r2SCANh predicts that Be₂MgH₆ [P2₁] has an E_f of -0.15 eV atom⁻¹.

PET-MAD, harmonic, on a structure that the potential relaxed and DFT didn't predicts that ZrPdCa₂O₆ [P2₁/m] has a lowest Γ-point optical phonon frequency from a machine-learned potential (negative if imaginary) of 80 cm⁻¹, a highest Γ-point phonon frequency without LO-TO splitting (machine-learning potential) of 653 cm⁻¹, a phonon ω_min over cell-doubling q (ML potential, < 0 if imaginary) of 38 cm⁻¹, a largest imaginary phonon frequency from a machine-learning potential (given as negative, 0 if none) of 0 cm⁻¹, a maximum phonon frequency (machine-learning potential) of 672 cm⁻¹ and a mean phonon frequency ⟨ω⟩ (MLIP) of 350 cm⁻¹.